Ba1 Ca2 P1 Sb1 in P4mm
functional: r2SCAN
me*: 0.50 m_e